Pt/Ru(0001), 25 °C, 100 Pa / RPBE / lowest exchange energy with the second layer: 0.93 eV / barrier of OH + H: 0.31 eV
(111) surface of copper strained by −1% and held at 150 °C under a pressure of 100 Pa / PBE / lowest exchange energy with the second layer: 0.00 eV / barrier of O + H: 1.10 eV / log10 of the cleaning time in seconds: 0.80